Crystal	Space group	Case	Functional	Electronic DOS in a window of about ±0.2 eV centered on the Fermi energy [states/eV per atom]
Ga2Ir4SrGe4 (0 0 1)	I-42m	8.9 Å film	LDA	0.476